* 3-atom magnesium cluster on the (0001) surface of cobalt, lowest-energy structure lying parallel to the surface: RPBE r<sub>min</sub>(Mg-Mg) within the cluster 3.12 angstrom, minimum distance to surface Co atoms 2.54 angstrom, cluster net charge from Bader analysis 2.68 e, total Hirshfeld spin moment of the cluster 0.0 Bohr magnetons, metal–support adhesion energy of the whole cluster, with the free cluster held in its adsorbed shape (positive if bound) 4.44 eV